DFT results

compound & system & functional & remark & Ge–O distance (attacked atom to leaving atom) [Å] & Ge(attacked)–H(attacking, from the molecule) distance [Å] & d(H_attacking–H_transferred) [Å] & leaving O–transferred H separation [Å] \\
\hline
non-crystalline GeO2 & reaction Ge-O + H2 → Ge-H + H-O of one molecule with one Ge-O bond, at one 1.75 Å bond picked as typical, with the attacked Ge bonded to 4 O, and the leaving O to 2 Ge at an angle of 132° to the bond, in the product & r²SCAN+rVV10 & a learned potential made the glass; reducing the cations instead may be far more favourable & 2.33 & 1.52 & 2.22 & 0.99 \\